Simulation summary

crystal  symmetry  method  remark  result
Mg8 Pd4 Sr1  I4/mmm, No. 139  DFT (r2SCAN)  -  ρλ along the worst axis 20.9 ×10⁻¹⁶ Ω m²
As1 Se3 Y4  Pm-3m, No. 221  DFT (r2SCAN)  metallic, and in good metals electrons carry most of the heat  Pugh's ratio B/G 1.82; longitudinal speed of sound 5.04 km s⁻¹; transverse sound velocity 2.84 km s⁻¹; average sound velocity 3.16 km s⁻¹; T_Debye 326 K; theoretical minimum κ_L 0.72 W/m·K
Ag1 Au6 Mn1  Amm2, No. 38  DFT (r2SCAN)  -  ρλ along the worst axis 14.7 ×10⁻¹⁶ Ω m²
Li2 Se4 Tl1 V1  I-42m, No. 121  hybrid DFT (HSE06)  -  calculated minimum vertical gap between the valence and conduction bands 1.45 eV; calculated band gap in the presence of spin-orbit coupling 1.42 eV; calculated minimum vertical band gap in the presence of SOC 1.42 eV
As1 O4 Ta1  C2/m, No. 12  r2SCAN+rVV10  -  m_e* 2.50 m0
CoPaI6  P-31m  r2SCAN+U+rVV10  -  ΔH_f -0.83 eV per atom
Ba4 La1 Se5  I4/mmm, No. 139  r2SCAN+rVV10  -  V_zz(La) -8.28 ×10²¹ V/m²; EFG asymmetry parameter η at the La site 0.00; La quadrupolar coupling magnitude 41.3 MHz; highest La NQR frequency 8.84 MHz
Br3 Cl2 H1 Rb6  C2/m, No. 12  hybrid DFT (HSE06)  -  calculated energy band gap 4.59 eV